DFT results

Task: estimate the r2SCAN+rVV10 result for a lone F ad-atom on Cu(100) (remark: this method missed its lab check on barriers).
Answer: lowest hopping diffusion barrier 0.021 eV